DFT results

[HSE06@PBE] SnGeO4 (I41/a), (001) surface, 8.2 Å film: calculated direct gap E_g,dir = 2.674 eV
[PBE+D3(BJ)] TiMoS₂Se₂ (P3m1, #156), neutral V_Mo, 24-atom supercell: density of states within about 0.4 eV of the Fermi energy = 0.481 states/eV per atom
[PBEsol] Fe5Ni2 (C2/m), (100) surface, 12.2 Å film: γ_surf = 2.66 J/m2
[PBEsol] (110) L10-ordered MnGa surface, 15.1 Å thick: ⟨d_NN⟩ = 2.590 angstrom, vertical distance between the film's topmost and bottommost nuclei = 13.63 angstrom, shortest nearest-neighbor distance = 2.553 angstrom
[PET-OMat-S (machine-learned potential)] LiPd₅PtCd (P4/mmm, #123): average volume per atom = 15.5 Å³/atom
[PBE] (11-20) Ti₂CN surface (P-3m1, #164), 9.0 Å thick: density of states within about 0.2 eV of the Fermi energy = 0.606 states/eV per atom
[PBE] ordered Si₀.₅Sn₀.₅ (P3m1, #156): average volume per atom = 27.8 Å³/atom
[PET-OMat-S+D3(BJ) (machine-learned potential)] ordered GaTe₀.₅S₀.₅ (R3m, #160) (remark: without LO-TO splitting): top zone-centre optical mode = 303 cm⁻¹
[HSE06] Sc2Sb2SeTe5 (Cm), (010) surface, 6.0 Å film: calculated direct gap E_g,dir = 0.938 eV
[LDA] Mg₃Sn, thin film exposing the (0001) face, approx. thickness 10 Å, Zn instead of the outermost Mg: vacuum work function = 4.53 eV
[PET-OMat-S (machine-learned potential)] aluminum (Al), (110) surface plane, 12.8 Å thick: γ_surf = 0.92 J/m2 [experimental value: Al (Fm-3m): mean surface energy 1.08 J/m² (at the melting point)]
[PBE] (11-20) CoAg surface (R-3m, #166), 5.4 Å thick: γ_surf = 1.10 J/m2
[mBJ] Mg₃ZnS₃O (Amm2, #38): effective mass of electrons = 0.38 m_0
[PBE] Ga6PN2As3 (P31m): density of states within about 0.4 eV of the Fermi energy = 0.077 states/eV per atom, Voigt–Reuss–Hill shear modulus = 45.17 GPa, modulus of elasticity (Hill average) = 114.3 GPa, maximum zone-centre phonon frequency ω_max of the modelled cell = 531.2 cm⁻¹, ΔH_mix relative to Ga₂PAs (P3m1) and Ga₂NAs (P3m1) = -15.01 meV per atom
[r2SCAN] ordered Sn₀.₅Si₀.₅O₂ (Cmmm, #65), neutral V_Si, +2% biaxial strain in the (001) plane ({001} in the parent tetragonal cell), 24-atom supercell, referenced to the pure elements (remark: doubtful: it includes the strain energy of another functional's geometry): formation enthalpy = 14.02 eV
[vdW-DF] HfSnSi₂O₈ (P1, #1): average volume per atom = 17.8 Å³/atom
[LDA] (100) MoGeSi surface (Pmn2₁, #31), 10.1 Å thick: vacuum work function = 4.83 eV
[HSE06@PBE] (11-20) ordered Cd₀.₅Zn₀.₅Se surface (R3m, #160), 16.8 Å thick: ionisation energy = 6.24 eV
[PBE] Fe₄Ni (Fmmm, #69): density of states within about 0.4 eV of the Fermi energy = 0.978 states/eV per atom, degree of spin polarisation around E_F = -6.15 %, maximum local spin moment = 2.438 μB
[PBEsol] (001) alpha-iron surface, 8.4 Å thick: γ_surf = 3.05 J/m2 [experimental value: Fe (Im-3m): mean surface energy 2.1 J/m² (generally measured just below the melting point)]
[LDA] AgPdAl2 (Fm-3m), (110) surface, 11.1 Å film: density of states within about 0.2 eV of the Fermi energy = 0.282 states/eV per atom
[MS2] InGa₅N₆ (R3, #146), Si_Ga (site 3 of 3), sublattice concentration 1/10 (remark: doubtful: it includes the strain energy of another functional's geometry): substitution energy = -0.39 eV
[PBE] (10-10) ordered Mg₀.₅Zn₀.₅Se surface (P6₃mc, #186), 10.8 Å thick: γ_surf = 0.41 J/m2
[PBEsol] HfTaNbC₃ (I4mm, #107), Mo_Nb, sublattice concentration 1/5: density of states within about 0.4 eV of the Fermi energy = 0.316 states/eV per atom